MoB3 (R-3m), on the lattice of CrB3 | rMS-RPBEl | DOS within ~0.2 eV of EF: 0.204 states/eV per atom
trigonal Al3Pt2 (No. 164), uniaxial strain ε = -1% along [11-20] | BLYP | DOS within ~0.2 eV of EF: 0.173 states/eV per atom
trigonal C3MoTaTi (No. 156), uniaxial strain ε = -2% along [0001] | HSEsol | DOS within ~0.2 eV of EF: 0.264 states/eV per atom
hexagonal aluminium diboride (No. 191), uniaxial strain ε = +1% along [11-20] | v2-sregTM | DOS within ~0.2 eV of EF: 0.123 states/eV per atom
hexagonal SiSrZn (No. 187), cell parameters taken from LaZnSi | HSE06 | DOS within ~0.2 eV of EF: 0.217 states/eV per atom | average Fermi velocity: 4.085 10⁵ m/s
orthorhombic ordered Cd0.5Zn0.5CuO2 (No. 65) | LDA | DOS within ~0.2 eV of EF: 0.416 states/eV per atom
trigonal C2CrN2Ti3 (No. 156) | TASK | DOS within ~0.2 eV of EF: 0.623 states/eV per atom
tetragonal MgNi2Sc3 (No. 123) | LDA | DOS within ~0.2 eV of EF: 0.814 states/eV per atom
CaAuHg3 (I4mm) | r²SCAN | DOS within ~0.2 eV of EF: 0.421 states/eV per atom | c11: 45.80 GPa | c12: 53.58 GPa | c13: 43.23 GPa | c33: 77.72 GPa | c44: 9.48 GPa
tetragonal CuNiPt6 (No. 139) | PBEsol | DOS within ~0.2 eV of EF: 1.507 states/eV per atom
monoclinic MnTe4Ti (No. 12) | MS0 | DOS within ~0.2 eV of EF: 0.384 states/eV per atom | spin polarization near the Fermi level: 57.95 % | highest spin moment of any atom: 3.582 μB
monoclinic AuNiS2 (No. 13) | PBEsol | DOS within ~0.2 eV of EF: 0.549 states/eV per atom | GH: 32.89 GPa | Hill-averaged Young's modulus: 89.75 GPa | polycrystalline Poisson's ratio ν (Hill average): 0.364 | vL (polycrystal): 4.366 km/s | polycrystalline transverse sound velocity: 2.016 km/s
orthorhombic AuCo2Zr2 (No. 71) | PBEsol | DOS within ~0.2 eV of EF: 0.922 states/eV per atom | highest spin moment of any atom: 0.000 μB
orthorhombic BrMnO (No. 59) | rVV10 | DOS within ~0.2 eV of EF: 0.349 states/eV per atom | spin polarization near the Fermi level: 99.91 % | highest spin moment of any atom: 3.447 μB
cubic Ba2O6TiW (No. 225), cell parameters taken from Sr2WTiO6 | HISS | DOS within ~0.2 eV of EF: 0.232 states/eV per atom
rhombohedral Co3CuNb2 (No. 166) | r²SCAN | DOS within ~0.2 eV of EF: 1.235 states/eV per atom